According to PBEsol ΔSCF on r²SCAN+rVV10 geometries, a surface Ru atom (bonded to H and 9 Ru, and to N and Si of the adsorbate; 1.1 Å below the adsorbate-free surface's top heavy atom; one of 2 alike) beside reacted trisilylamine (split into H4NSi3 (on O and Ru) and 5 × H (on Ru)) on Ru(0001) slab with an ordered (2×2) overlayer of O adatoms in threefold hcp positions (¼ monolayer) (θ = 0.99 nm⁻²) (remark: its lab check passed, but had no case like this; other products may be lower) has a core-level Ru 3d5/2 binding energy (from the Fermi level, calibrated to one measured line) of 279.90 eV and a core-level Ru 3d5/2 binding-energy shift (relative to the substrate's own line) of -0.09 eV.